oxygen vacancy near the GeO2/Ge(111) interface, layer: amorphous GeO2, distance from interface 1: 0.6 Å, bonded atoms: 2 Ge | HSE06 (remark: one site in one model; one charge is only metastable; this method missed its lab check) | transition level above valence band of Ge (+1/0): -1.29 eV | transition level below conduction band of Ge (+1/0): 1.95 eV | transition level above valence band of amorphous GeO2 (+1/0): 2.03 eV | transition level below conduction band of amorphous GeO2 (+1/0): 3.16 eV | transition level above valence band of Ge (0/-1): 1.05 eV | transition level below conduction band of Ge (0/-1): -0.38 eV
B≡Ge3 in place of •Ge≡Ge3 near the (001) Ge/Al2O3 interface, depth 0.5 Å in the Ge, lower (001) face against Al2O3, interface 2 | HSE06 (remark: one site in one model; this method missed its lab check) | transition level above valence band of Ge (0/-1): 0.42 eV